Computed values

Within r2SCAN, tetragonal BaCa2Ga (No. 123) is found to have a shortest Ca–Ga bond length of 3.19 Å and a distance between nearest barium atoms of 3.79 Å.
orthorhombic AgY3Zn (No. 63) was studied in r2SCAN, where its density of electronic states at εF equals 0.74 per eV per atom.
Within r2SCAN, orthorhombic AgCl4LiMg (No. 74) is found to have a Mg-site Vzz of -0.74 ×10²¹ V/m², a ηQ(Mg) of 0.60, a magnitude of e²qQ/h at the Mg site of 3.55 MHz and a highest pure quadrupole resonance frequency of magnesium of 1.00 MHz.
Within r2SCAN, YNiCu (P-6m2) is found to have an average atomic basin volume of yttrium from Bader analysis of 15.4 Å3, an average atomic basin volume of nickel from Bader analysis of 19.0 Å3 and an average atomic basin volume of copper from Bader analysis of 18.3 Å3.
hexagonal In3Mg3Pt (No. 194) was studied in r2SCAN, where its magnitude of e²qQ/h at the In site equals 61.9 MHz and its highest pure quadrupole resonance frequency of indium equals 10.3 MHz.
rhombohedral Ag7BiF12 (No. 148) was studied in r2SCAN, where its enthalpy of formation equals -1.41 eV per atom.
cubic Mg3Nd (No. 225) was studied in r2SCAN, where its average atomic basin volume of neodymium from Bader analysis equals 30.0 Å3 and its average atomic basin volume of magnesium from Bader analysis equals 23.8 Å3.
C5H10ErNO8 (P21) was studied in r²SCAN+rVV10, where its shortest N–H bond length equals 1.03 Å, its shortest H–C bond length equals 1.09 Å, its shortest C–O bond length equals 1.25 Å and its shortest Er–O bond length equals 2.30 Å.
trigonal Ca2Ga6Pd (No. 164) was studied in r2SCAN, where its bulk modulus equals 70 GPa.
monoclinic F8GeNa2Rb (No. 10) was studied in r2SCAN, where its enthalpy of formation equals -2.69 eV per atom.
Within r2SCAN, alpha-lithium aluminum hydride (No. 14) is found to have an elastic stiffness C46 of -0.3 GPa.
Within r2SCAN, Sb-121 Mossbauer data on tetragonal Ca2Pd5Sb2 (No. 123) is found to have a Sb isomer shift relative to InSb of 1.60 mm/s, an electric quadrupole interaction parameter eQV_zz for antimony of -8.56 mm/s, a Sb-site Vzz of 19.5 ×10²¹ V/m² and a ηQ(Sb) of 0.00.